Calculated properties

When the Sr-Y-Pd-In compound SrYPd4In2 (P-6m2) is calculated with r2SCAN, the DOS at EF is 0.52 per eV per atom.